First-principles data

| Crystal | System | Theory | Remark | Mo-N distance in the transition state (breaking bond) [Å] | Magnitude of the transition state's imaginary frequency (rigid slab) [cm-1] | Net Bader charge on the adsorbate in the transition state [e] | Zero-point correction to the forward barrier [eV] |
|---|---|---|---|---|---|---|---|
| reaction MoCp(CO)2(NO)* → MoCp(CO)2* + NO* on Mo(110) precovered with 11.4 O per nm² | 1.75 nm² cell | rev-vdW-DF2 | the layer has a lower arrangement that the search missed; the layer rearranges into a higher form than its reference, and a lower one may exist | 2.92 | 112 | -1.12 | -0.01 |